First-principles data

[HSE06 on r2SCAN geometries] a-InGaZnO4 cooled at a rate of 3 × 10¹² K/s, In atom (bonded to 5 O; 3.28 Å from the defect) at an O vacancy (charge +2; the missing O was bonded to 1 Ga and 2 Zn; nearest metals Ga at 2.0 Å, Zn at 2.1 Å, Zn at 2.7 Å, Ga at 3.1 Å and Ga at 3.1 Å) (remark: such values missed their lab check, which had only other elements; a learned potential made the glass; the structure isn't a minimum in HSE06; includes a lasting rearrangement of the glass): C_Q(¹¹⁵In) = 435 MHz